compound; symmetry; system; functional; remark; result; experiment
tetragonal GaZr₂Sb₃; P4̄m2, tetragonal; lead-for-gallium substitution (Pb_Ga), 1 out of 4; HSE06 hybrid DFT; -; density of states within about 0.4 eV of the Fermi level 0.288 states/eV per atom; -
rhombohedral Al₃PdCa₂; R3̄m, rhombohedral; neutral antisite aluminum on the calcium sublattice (Al_Ca), periodic cell with 24 atoms; HSE06 hybrid DFT; -; density of states within about 0.4 eV of the Fermi level 0.381 states/eV per atom; -
tetragonal InAu₁₂Pd₃; P4/mmm, tetragonal; neutral native gold interstitial (Auᵢ), periodic cell with 32 atoms; r2SCAN meta-GGA; -; density of states within about 0.4 eV of the Fermi level 0.284 states/eV per atom; -
tetragonal Nb₂HfSr₃O₉; P4/mmm, tetragonal; -; r2SCAN+SOC; -; density of states within about 0.4 eV of the Fermi level 0.174 states/eV per atom; -
hexagonal Cu₂NiLa; P6₃/mmc, hexagonal; yttrium-for-lanthanum substitution (Y_La), x_Y = 25%; r2SCAN meta-GGA; -; density of states within about 0.4 eV of the Fermi level 0.669 states/eV per atom; -
Ca2TiIr3; P63/mmc; Ta substituting for Ti, 1 in 6; r2SCAN meta-GGA; -; density of states within about 0.4 eV of the Fermi level 0.627 states/eV per atom; -
Pt4AlGa; Pmc21; -; r2SCAN meta-GGA; -; density of states within about 0.4 eV of the Fermi level 0.375 states/eV per atom; -
cubic In₂Ni₆N; Fm3̄m, cubic; neutral nitrogen vacancy (V_N), periodic cell with 36 atoms; r2SCAN meta-GGA; doubtful: the average over energy may be far from the value at the Fermi level itself, and can even change the other way; density of states within about 0.4 eV of the Fermi level 0.594 states/eV per atom; -
hexagonal Fe₃Si; P6₃/mmc, hexagonal; -; r2SCAN meta-GGA; -; "density of states within about 0.4 eV of the Fermi level 0.582 states/eV per atom; spin polarisation near the Fermi level -28.36 %; largest spin moment on one atom 2.481 μB"; Fe3Si (DO3, Fm-3m): ordered moment 2.23 μB (for Fe, D site, 8 nearest Fe neighbours, neutron diffraction)
monoclinic Ga₃Rh₂Sr₂; C2/m, monoclinic; -; HISS; -; density of states within about 0.4 eV of the Fermi level 0.326 states/eV per atom; -
hexagonal Ta₃S₄; P6₃/m, hexagonal; selenium-for-sulfur substitution (Se_S) (6-fold site), 1 out of 16; GAM; -; density of states within about 0.4 eV of the Fermi level 0.355 states/eV per atom; -
tetragonal Ir₆Ti₂B; P4/mmm, tetragonal; neutral boron vacancy (V_B), periodic cell with 36 atoms; r2SCAN meta-GGA; -; density of states within about 0.4 eV of the Fermi level 0.348 states/eV per atom; -